Simulation summary

[r2SCAN] orthorhombic TiRu7O16 (Immm): incompressibility = 261 GPa